Task: estimate the HSE06 result for oxygen vacancy with incorporated nitrogen near the interface between amorphous HfO2 and the amorphous InGa3Zn2O8 beneath it (1.0 angstroms inside the HfO2 (amorphous) from interface 1) (remark: one site in one model).
Answer: net spin magnetic moment in charge state -1 0.00 μ_B, shortest bond distance from the N atom, to a neighbouring Hf, charge state -1 2.011 Å and IAO charge on the nitrogen atom (q = -1) -0.92 e

Task: estimate the rev-vdW-DF2 on r²SCAN+rVV10 geometries result for Ta adatom on a free-standing 1T-HfSe2 monolayer containing a single top-layer Se vacancy (remark: the same calculation in r2SCAN+rVV10 missed its lab check).
Answer: binding energy at the global-minimum site with respect to the free atom, positive if bound 5.56 eV and energy relative to an adatom on the pristine sheet at its deepest site -0.37 eV

Q: What does r²SCAN + T-matrix and Boltzmann transport give for F on C's site in 4H-SiC [P63mc] (4H polytype, hexagonal (h) C site, charge +3, no free-carrier scattering, 1e20 defects/cm³, averaged over directions) (remark: this method missed its lab check on dopants that give free carriers; the defect's scattering is probably a little low; rough, as a distortion around the defect is nearly unstable)?
A: The lattice thermal conductivity (T = 300 K, boundary mean free path Λ_b = 20 nm) is 25.5 W m-1 K-1, the lattice thermal conductivity (T = 300 K, boundary mean free path Λ_b = 100 nm) is 55.1 W m-1 K-1 and the lattice thermal conductivity (T = 300 K, boundary mean free path Λ_b = 1000 nm) is 93.6 W m-1 K-1.

Q: What does r2SCAN give for TaNi2Te2 [Pnma, orthorhombic] (structure optimized with r2SCAN, axes chosen so that c > a > b) (remark: without dispersion, so weakly bound layers or chains may lie too far apart)?
A: The average Fermi velocity is 3.83 ×10⁵ m/s.

Q: What does PBEsol give for Co substituted for Cu at the (211) twin boundary of θ-phase CuAl2 (one impurity atom per 0.74 nm²) (remark: not checked against measurements)?
A: The segregation energy at the most stable site, relative to a substitutional site in bulk CuAl2 (negative = favorable segregation) is -0.29 eV.

Q: What does rev-vdW-DF2 give for an ordered monolayer of the thiol C11H25NS (R-SH → RS* + ½ H2, R = 11-aminoundecyl) on clean Ru(0001) (molecular coverage 3.97 nm⁻², 1 per periodic cell) (remark: this kind of calculation missed its lab check; such tilts were far too large)?
A: The cant angle of the chains from the surface normal is 46 degrees.

Q: What does r²SCAN-D4//ωB97X-D3(BJ) give for the gas-phase ion-pair formation e⁻ + SeH(OMe) → Se(OMe)⁺ + H⁻ + e⁻ (remark: not checked against measurements)?
A: The minimum energy thermochemically required for the reaction at 0 K is 10.86 eV.

Task: estimate the PBEsol ΔSCF on r²SCAN+rVV10 geometries result for an O atom (bonded to 2 Si of the surface; one of 3 alike) of reacted O3 (split into 3 × O (on Si)) on Si0.5Ge0.5(100) surface with OH bound to the Si atom and H to the Ge atom of each dimer, on alternating sides of the row (at a coverage of 0.82/nm²) (remark: one random arrangement of the alloy; other products may be lower).
Answer: oxygen 1s ionisation energy referred to the adsorbate-free surface's vacuum level after calibration against a single measured line 535.50 eV